Q: What does rev-vdW-DF2 give for atomic oxygen incorporated interstitially just below the (0001)-oriented Ru surface (weakest-bound O at 15.7 atoms/nm² (9/cell), most stable subsurface site at depth ≤ 2.15 Å, others still adsorbed)?
A: The vibrational frequency of O in the fixed host (lowest of three modes) is 568 cm⁻¹, the vibrational frequency of O in the fixed host (middle of three modes) is 588 cm⁻¹ and the vibrational frequency of O in the fixed host (highest of three modes) is 705 cm⁻¹.

Task: estimate the r2SCAN result for an added oxygen atom in amorphous Ta₅₀N₃₂O₁₈ (single cell, lowest-energy site, Ta neighbors at 2.10, 2.12, 2.16 and 2.18 Å) (remark: a most stable site has a host atom moved to another place, and a lower one may have been missed; a learned potential made the glass).
Answer: vibrational frequency of O in the fixed host (lowest of three modes) 441 cm⁻¹, vibrational frequency of O in the fixed host (middle of three modes) 500 cm⁻¹ and vibrational frequency of O in the fixed host (highest of three modes) 528 cm⁻¹